Simulation summary

According to GGA-PBEsol, CuGa2PSe2 [I-4m2] has a volume of 21.0 Å³/atom.
According to MACE-MPA-0 (machine-learned potential), Cu3Ni4Zn [I4/mmm] (biaxially strained by -1.6% in the (100) plane) has a volume of 11.4 Å³/atom.